First-principles data

Crystal  System  Method  Remark  Zinc-67 quadrupolar coupling C_Q [MHz]
amorphous InGaZnO4 generated with a cooling rate of 3 K/ps  Zn atom (bonded to 4 O at 1.88 to 2.06 Å), defect-free, melt-quenched sample 7  r²SCAN with semicore states  such values missed their lab check; a learned potential made the glass  25.4